Calculated properties

[HSEsol] SrCF (space group C2/m), -4.5% biaxial strain in the (001) plane: computed band gap = 5.08 eV
[r2SCAN+D3(BJ)-ATM] C4H12F4O2Se2Sn2 (space group P-1), at 2 GPa: computed band gap = 3.89 eV